Formula	Space group	experiment	Functional	Result
BeGa2O4	P21/m, No. 11	-	r²SCAN	crystal density 4.49 g/cm^3; cohesive energy of the solid 5.26 eV/atom
CuAuGaAlTe4	I-4, No. 82	-	r²SCAN	crystal density 6.29 g/cm^3; energy relative to the most stable decomposition products 23 meV per atom; cohesive energy of the solid 3.19 eV/atom
AgGaSi2P4	Pc	-	r²SCAN+rVV10	crystal density 3.82 g/cm^3; energy relative to the most stable decomposition products -8 meV per atom; cohesive energy of the solid 4.00 eV/atom
Ti7N	R-3	-	r²SCAN	crystal density 4.62 g/cm^3; energy relative to the most stable decomposition products 88 meV per atom; cohesive energy of the solid 5.16 eV/atom; D(EF) 1.02 per eV per atom
PbC2NH8I2Br	P1	-	r²SCAN	crystal density 3.64 g/cm^3; energy relative to the most stable decomposition products 50 meV per atom; cohesive energy of the solid 3.44 eV/atom
metaboric acid (HBO2)	P21, No. 4	HBO2 (cubic, P-43n): density = 2.487 g/cm³ (single crystal)	r²SCAN	crystal density 2.61 g/cm^3; energy relative to the most stable decomposition products 47 meV per atom; cohesive energy of the solid 5.51 eV/atom
Ba2C3	C2/m, No. 12	-	r²SCAN+rVV10	crystal density 5.08 g/cm^3; cohesive energy of the solid 5.67 eV/atom
Al2Ge2O7	C2/c, No. 15	-	r²SCAN	crystal density 4.10 g/cm^3; energy relative to the most stable decomposition products 28 meV per atom; cohesive energy of the solid 5.64 eV/atom